TiSSe in R3m, no. 160, in the unit cell of MoSSe
functional: LDA (VWN)
DOS within ~0.2 eV of EF: 0.454 states/eV per atom
average Fermi velocity: 2.176 10⁵ m/s

Ca2CdSb in Amm2
functional: PBEsol
formation energy from the elements: -0.70 eV atom⁻¹

HfO2 in P42/nmc, -1.5% uniaxial strain along [100]
functional: PBE
strain energy per atom: 1.666 meV/atom
uniaxial stress (tension positive): -3.175 GPa

Pd2CuAl in P-6m2, no. 187, pressure: 4 GPa
functional: EAM (force field)
remark: doubtful: it relaxed to a cell whose proportions differ from the given one's by over 8%
atomic volume: 14.2 A^3/atom

Sr3Hf2ZrO9 in P4/mmm, no. 123, +1.5% (001) biaxial strain
functional: PBEsol
strain energy per atom: 7.203 meV/atom
avg. in-plane stress (+ = tension): 5.635 GPa

TaNbNi2Al4 in Cm, no. 8, +1.5% (001) biaxial strain
functional: PBEsol
DOS within ~0.2 eV of EF: 0.770 states/eV per atom
strain energy per atom: 2.762 meV/atom
avg. in-plane stress (+ = tension): 1.994 GPa

Sc2AlN3 in P-3m1
functional: PBE
cell length a: 3.103 Å
lattice parameter c: 7.545 Å
calculated density: 4.194 g/cm3
nearest-neighbor distance averaged over all atoms: 2.173 Å

PdCoGeSi in Pm
functional: PBEsol
DOS within ~0.2 eV of EF: 0.322 states/eV per atom